Computed values

With PBEsol, we obtain for HfAu5 intermetallic (Cmmm, no. 65) (remark: without LO-TO splitting) a highest zone-center phonon frequency of 141 cm⁻¹. Calculations on Mg3Au2Zn2 intermetallic (Cmmm, no. 65) with PBEsol (remark: without LO-TO splitting) yield a highest zone-center phonon frequency of 296 cm⁻¹. With MEAM (force field), we obtain for Ni3Cu4 intermetallic (C2/m, no. 12) (remark: without LO-TO splitting) a highest zone-center phonon frequency of 270 cm⁻¹. With MACE-MPA-0 (machine-learned potential), we obtain for LaIrAl3 intermetallic (I4mm, no. 107) (remark: without LO-TO splitting) a highest zone-center phonon frequency of 325 cm⁻¹. With PET-OMat-S (machine-learned potential), we obtain for Cs2HgSnTe4 (cesium mercury tin telluride) (I-42m, no. 121) (remark: without LO-TO splitting) a highest zone-center phonon frequency of 180 cm⁻¹. Calculations on SrScCuSSe2 (Cmcm, no. 63) with PBEsol (remark: without LO-TO splitting) yield a highest zone-center phonon frequency of 281 cm⁻¹. Calculations on Cs2GeSeTe (P2_1/m, no. 11) with SevenNet-0 (machine-learned potential) (remark: without LO-TO splitting) yield a highest zone-center phonon frequency of 250 cm⁻¹. Calculations on HfRhAs (hafnium rhodium arsenide) (P-62m, no. 189) with PET-MAD-S 1.6 (machine-learned potential) (remark: without LO-TO splitting) yield a highest zone-center phonon frequency of 253 cm⁻¹. Calculations on Hf2Ti2N3 (hafnium titanium nitride) (C2/m, no. 12) with PBEsol (remark: without LO-TO splitting) yield a highest zone-center phonon frequency of 614 cm⁻¹. Calculations on Ge2SeTe (Pmc2_1, no. 26) with rev-vdW-DF2 (remark: without LO-TO splitting) yield a highest zone-center phonon frequency of 201 cm⁻¹. Calculations on Mg5TiIr6 (Immm) with PBEsol (remark: without LO-TO splitting) yield a highest zone-center phonon frequency of 354 cm⁻¹. Calculations on Cs2TaI6 (Fm-3m) with PET-OMat-S (machine-learned potential) (remark: without LO-TO splitting) yield a highest zone-center phonon frequency of 146 cm⁻¹. Calculations on V9Ir intermetallic (C2/m, no. 12) with MACE-MPA-0 (machine-learned potential) (remark: without LO-TO splitting) yield a highest zone-center phonon frequency of 259 cm⁻¹. Calculations on LaY2ScO6 (lanthanum yttrium scandium oxide) (Cm, no. 8) with SevenNet-0 (machine-learned potential) (remark: without LO-TO splitting) yield a highest zone-center phonon frequency of 591 cm⁻¹. Calculations on Sc3Zn4Al2 intermetallic (C2/m, no. 12) with PBEsol (remark: without LO-TO splitting) yield a highest zone-center phonon frequency of 327 cm⁻¹. With PET-OMat-S (machine-learned potential), we obtain for Ni2ZnAl2 intermetallic (P-3m1, no. 164) (remark: without LO-TO splitting) a highest zone-center phonon frequency of 365 cm⁻¹.